Calculated properties

According to DFT (r2SCAN), ZrMgO3 [Imma, #74] has a computed smallest valence-to-conduction band gap at the same k-point of 3.672 eV.